Simulation summary

We ran r2SCAN meta-GGA on the (001) face of LaScSe3 [#62] and found that its γ_surf is 0.46 J/m^2. We ran r2SCAN meta-GGA on the (110) surface of CuZr15O32 [P1] and found that its γ_surf is 1.34 J/m^2. When the (001) face of Ag5Li2Mg2 [#139] is calculated with r2SCAN meta-GGA, the γ_surf is 0.86 J/m^2. When the (11-22) surface of SrCaP2 [P-62m] is calculated with r2SCAN meta-GGA (remark: may be polar), the γ_surf is 0.86 J/m^2. We ran r2SCAN meta-GGA on the (001) face of Nb5W4 [#139] and found that its γ_surf is 2.66 J/m^2. We ran r2SCAN meta-GGA on the (014) face of N2NbY [#62] and found that its γ_surf is 1.94 J/m^2. We ran r2SCAN+rVV10 on the (103) surface of Ag2CuSbSe4 [I-42m] (remark: perhaps lowered by a distortion) and found that its γ_surf is 0.45 J/m^2. When the (100) surface of TlHgSe [P21/c] is calculated with r2SCAN meta-GGA, the γ_surf is 0.09 J/m^2.